Simulation summary

| Compound | Symmetry | Case | Functional | Remark | Result |
|---|---|---|---|---|---|
| Zr$_{19}$Te$_{20}$ | Pm | - | DFT (r2SCAN) | - | bulk modulus 89 GPa |
| C54 NbSi2 | Fddd | interstitial O | DFT (r2SCAN) | - | binding energy of one added O atom 0.39 eV; volume that one added O atom takes up 7.1 Å³; change of the cell's net moment with one O atom added 0.00 μB |
| ilmenite-type ZnSiO$_{3}$ | - | - | hybrid DFT (HSE06) | - | calculated band gap 5.96 eV |
| BaLaYSiO$_{3}$N$_{2}$ | Fmmm | - | DFT (r2SCAN) | - | calculated band gap 2.10 eV |
| NaLiAc$_{2}$O$_{2}$Te$_{2}$ | Pccm | - | r2SCAN+rVV10 | - | density 6.62 g/cm³; energy above competing phases 36 meV/atom; cohesive energy 5.12 eV/atom |
| Tl$_{3}$NbS$_{4}$ | Fdd2 | (331) surface plane | r2SCAN+rVV10 | perhaps lowered by a distortion | surface energy 0.30 J/m2 |
| K$_{2}$BaHfW$_{2}$O$_{9}$ | P3m1 | - | DFT (r2SCAN) | - | net magnetic moment 0.00 μB/atom |
| MgAl$_{2}$C$_{2}$ | P6$_{3}$mc | - | DFT (r2SCAN) | - | formation energy -0.20 eV/atom |
| SrRhAs | P213 | - | DFT (r2SCAN) | - | energy of the cheapest swap of two unlike atoms 2.74 eV |
| MgIn$_{2}$O$_{4}$ | P4$_{1}$22 | (210) surface plane | DFT (r2SCAN) | - | surface energy 1.41 J/m2 |
| Y$_{4}$Sc$_{2}$O$_{9}$ | C2/m | - | DFT (r2SCAN) | - | volume 12.9 Å³/atom |
| Ba$_{7}$Ca$_{8}$Be(O$_{2}$)$_{16}$ | P1 | treated as non-magnetic | PBE0 | - | volume 14.7 Å³/atom |
| MnPt$_{12}$Sn$_{3}$ | P4/mmm | neutral Sn-site vacancy, Sn-rich conditions | DFT (r2SCAN) | - | formation energy 2.52 eV |
| TlAuS2 | P4212 | - | hybrid DFT (HSE06) | - | calculated least direct gap 1.31 eV; density 7.33 g/cm³ |
| Ti$_{4}$Ta$_{2}$Ge$_{3}$C$_{4}$ | P$\bar{6}$m2 | - | DFT (r2SCAN) | - | net magnetic moment 0.00 μB/atom |
| KHf2TiN4 | Pm | - | DFT (r2SCAN) | - | bulk modulus 157 GPa |
| RbY$_{7}$Te$_{20}$ | P$\bar{1}$ | - | r2SCAN+rVV10 | - | density 6.19 g/cm³; energy above competing phases 12 meV/atom; cohesive energy 4.06 eV/atom |
| LiCuO2 | P21/c | - | DFT (r2SCAN) | - | density 4.80 g/cm³; energy above competing phases -61 meV/atom; cohesive energy 4.07 eV/atom |
| Pt3Ag2P | P4332 | - | DFT (PBEsol) | - | bulk modulus 197 GPa |
| Sb(TeO$_{3}$)Cl | Pnma | - | r2SCAN+D4 | - | volume 18.3 Å³/atom |
| W$_{3}$Si$_{5}$B | Cmcm | interstitial H | DFT (r2SCAN) | - | binding energy of one added H atom -1.83 eV; volume that one added H atom takes up 3.1 Å³; change of the cell's net moment with one H atom added 0.00 μB |
| half-Heusler ZrPtPb | - | - | r2SCAN+rVV10 | - | density 12.25 g/cm³; energy above competing phases -71 meV/atom; cohesive energy 5.90 eV/atom |
| chalcopyrite CuGaS$_{2}$ | - | (110) surface plane, slab: large | the study of adsorption in HSE06 (starting from r2SCAN's structures) | - | adsorption energy of H by HSE06 0.76 eV |
| KSrRh$_{3}$PtBi$_{4}$ | P4/nmm | - | r2SCAN+rVV10 | - | volume 24.9 Å³/atom |
| TiSn$_{3}$ | P4$_{2}$/mnm | (111) surface plane | RPBE | - | adsorption energy of N by RPBE -1.07 eV |
| CoO2 | Fd-3m | - | DFT (r2SCAN) | - | shear modulus 57 GPa; Young's modulus 147 GPa |
| AuVO$_{4}$ | P4/n | - | DFT (r2SCAN) | - | volume 15.8 Å³/atom |
| CoIrSi$_{2}$ | P2$_{1}$/m | (111) surface plane, treated as non-magnetic | DFT (r2SCAN) | - | surface energy 2.11 J/m2 |
| CaZn$_{3}$Al$_{2}$ | P6/mmm | - | DFT (r2SCAN) | - | formation energy -0.24 eV/atom |
| RhPdBi$_{2}$ | P$\bar{3}$m1 | (01$\bar{1}$1) surface plane | r2SCAN+rVV10 | - | surface energy 1.04 J/m2 |
| L12 TiPt$_{3}$ | - | - | r2SCAN with the RPA's correction | - | mean energy of a set of vacancies with the RPA's correction 1.49 eV |
| Ca$_{3}$ZnO$_{4}$ | P3$_{1}$21 | - | DFT (r2SCAN) | - | density 3.92 g/cm³; energy above competing phases 32 meV/atom; cohesive energy 5.18 eV/atom |